Computed values

otherwise chlorine-covered silicon (001)-(2×1) surface, reaction SiH4(g) → SiH3* + H* (dissociative adsorption) at the two atoms of one dimer (bare Si and bare Si), 2.36 nm² cell; transition-state theory on RPBE//r²SCAN+rVV10 (remark: r2SCAN+rVV10 missed its lab check on barriers); log10 of the rate of crossing the barrier in s⁻¹ (from the gas at 1 Torr, per free site, 400 °C) 0.4; log10 of the rate of crossing the barrier in s⁻¹ (from the gas at 1 Torr, per free site, 600 °C) 1.0; log10 of the rate of crossing the barrier in s⁻¹ (from the gas at 1 Torr, per free site, 800 °C) 1.4; log10 of the rate of crossing the barrier in s⁻¹ (from the gas at 1 Torr, per free site, 1000 °C) 1.7
clean Si0.75Ge0.25(001)-(2×1) strained to Si (−1.0%), reaction PH3(g) → PH2* + H* (dissociative adsorption) at the two atoms of one dimer (bare Si and bare Si), 2.36 nm² cell; transition-state theory on RPBE//r²SCAN+rVV10 (remark: r2SCAN+rVV10 missed its lab check on barriers; one random arrangement of the alloy); log10 of the rate of crossing the barrier in s⁻¹ (from the gas at 1 Torr, per free site, 400 °C) 1.6; log10 of the rate of crossing the barrier in s⁻¹ (from the gas at 1 Torr, per free site, 600 °C) 1.8; log10 of the rate of crossing the barrier in s⁻¹ (from the gas at 1 Torr, per free site, 800 °C) 1.9; log10 of the rate of crossing the barrier in s⁻¹ (from the gas at 1 Torr, per free site, 1000 °C) 2.1; log10 of the rate constant of crossing the barrier in s⁻¹ (from the adsorbed state, 400 °C) 7.1; log10 of the rate constant of crossing the barrier in s⁻¹ (from the adsorbed state, 600 °C) 8.4
Ge(111) with one H atom bonded to every first-layer Ge atom, reaction Ge-H* + HfCl4 → Ge-HfCl3* + HCl (ligand exchange on a hydrogen-ended surface), 1.25 nm² cell; transition-state theory on RPBE//r²SCAN+rVV10 (remark: not checked against measurements); log10 of the rate of crossing the barrier in s⁻¹ (from the gas at 1 Torr, per free site, 100 °C) -29.4; log10 of the rate of crossing the barrier in s⁻¹ (from the gas at 1 Torr, per free site, 200 °C) -22.9; log10 of the rate of crossing the barrier in s⁻¹ (from the gas at 1 Torr, per free site, 300 °C) -18.6; log10 of the rate of crossing the barrier in s⁻¹ (from the gas at 1 Torr, per free site, 400 °C) -15.6
hydroxylated (101) face of α-cristobalite (SiO2) bearing 4.9 Q³ silanols per nm², etch step (*O)3SiH + H2O(g) → (*O)3Si(OH) + H2(g) (H2O replacing H), 1.63 nm² cell; transition-state theory on rev-vdW-DF2//r²SCAN+rVV10 (remark: r2SCAN+rVV10 missed its lab check on barriers); log10 of the rate of crossing the barrier in s⁻¹ (from the gas at 1 Torr, per free site, 25 °C) -16.1; log10 of the rate of crossing the barrier in s⁻¹ (from the gas at 1 Torr, per free site, 250 °C) -8.4; log10 of the rate of crossing the barrier in s⁻¹ (from the gas at 1 Torr, per free site, 600 °C) -4.2; log10 of the rate constant of crossing the barrier in s⁻¹ (from the adsorbed state, 25 °C) -15.6; log10 of the rate constant of crossing the barrier in s⁻¹ (from the adsorbed state, 250 °C) -3.6; log10 of the rate constant of crossing the barrier in s⁻¹ (from the adsorbed state, 600 °C) 2.7
4H-SiC(0001) with bilayer-height steps and H termination away from the reaction site, reaction C2H4(g) → C2H4* (addition to dangling bonds; one C atom bonds to the bare site) at a bare C atom at a step's edge, a neighbouring C bears H, 2.62 nm² cell; transition-state theory on HSE06-D3(BJ)//r²SCAN+rVV10 (remark: r2SCAN+rVV10 missed its lab check on barriers); log10 of the rate of crossing the barrier in s⁻¹ (from the gas at 1 Torr, per free site, 1100 °C) 2.0; log10 of the rate of crossing the barrier in s⁻¹ (from the gas at 1 Torr, per free site, 1350 °C) 2.2; log10 of the rate of crossing the barrier in s⁻¹ (from the gas at 1 Torr, per free site, 1600 °C) 2.3
hydrogen-covered silicon (001) 2×1 surface, reaction SnH4(g) + H* → SnH3* + H2(g) (exchange with a surface group; the two bonds swap partners) at a surface Ge atom next to Si, 2.36 nm² cell; transition-state theory on HSE06-D3(BJ)//r²SCAN+rVV10 (remark: not checked against measurements); log10 of the rate of crossing the barrier in s⁻¹ (from the gas at 1 Torr, per free site, 400 °C) -8.6; log10 of the rate of crossing the barrier in s⁻¹ (from the gas at 1 Torr, per free site, 600 °C) -5.8; log10 of the rate of crossing the barrier in s⁻¹ (from the gas at 1 Torr, per free site, 800 °C) -4.1; log10 of the rate of crossing the barrier in s⁻¹ (from the gas at 1 Torr, per free site, 1000 °C) -2.8; log10 of the rate constant of crossing the barrier in s⁻¹ (from the adsorbed state, 400 °C) -1.3; log10 of the rate constant of crossing the barrier in s⁻¹ (from the adsorbed state, 600 °C) 1.8
InP(100)-(2×2), ending in P dimers with one H each, etch step *PH + HF(g) → F (on 2 In) + *PH-H (HF splitting its H-F bond), 1.39 nm² cell; transition-state theory on ωB97M-V//r²SCAN+rVV10 (remark: not checked against measurements); log10 of the rate of crossing the barrier in s⁻¹ (from the gas at 1 Torr, per free site, 25 °C) -3.3; log10 of the rate of crossing the barrier in s⁻¹ (from the gas at 1 Torr, per free site, 250 °C) -0.7; log10 of the rate of crossing the barrier in s⁻¹ (from the gas at 1 Torr, per free site, 600 °C) 0.8; log10 of the rate constant of crossing the barrier in s⁻¹ (from the adsorbed state, 25 °C) 0.5; log10 of the rate constant of crossing the barrier in s⁻¹ (from the adsorbed state, 250 °C) 5.2; log10 of the rate constant of crossing the barrier in s⁻¹ (from the adsorbed state, 600 °C) 7.7
(0001) face of beta-Si3N4 carrying 6.0 NH2 and 6.0 NH groups per square nanometer, etch step (*N)2(*NH)SiF + H2O(g) → (*N)2SiF(OH)···*NH2 (H2O adding across the Si-N back bond (to *NH); biaxially strained by -2%), 1.44 nm² cell; transition-state theory on HSE06-D3(BJ)//r²SCAN+rVV10 with a ωB97M-V cluster correction (remark: r2SCAN+rVV10 missed its lab check on barriers); log10 of the rate of crossing the barrier in s⁻¹ (from the gas at 1 Torr, per free site, 25 °C) -23.4; log10 of the rate of crossing the barrier in s⁻¹ (from the gas at 1 Torr, per free site, 250 °C) -12.7; log10 of the rate of crossing the barrier in s⁻¹ (from the gas at 1 Torr, per free site, 600 °C) -7.0; log10 of the rate constant of crossing the barrier in s⁻¹ (from the adsorbed state, 25 °C) -20.0; log10 of the rate constant of crossing the barrier in s⁻¹ (from the adsorbed state, 250 °C) -6.8; log10 of the rate constant of crossing the barrier in s⁻¹ (from the adsorbed state, 600 °C) 0.2